[r2SCAN on r2SCAN+rVV10 geometries] bare Si(100) in the p(2×2) buckled-dimer reconstruction, surface Si atom (bonded to 3 Si, and to Al of the adsorbate; 0.2 Å below the adsorbate-free surface's top heavy atom) beside intact adsorbed AlEt3, adsorbate coverage of 0.85 per nm² (remark: at best metastable, as a reacted form is lower): Bader charge of Si (ground state) = -0.01 e, Bader charge of Si (with the core hole, counting its charge) = -1.36 e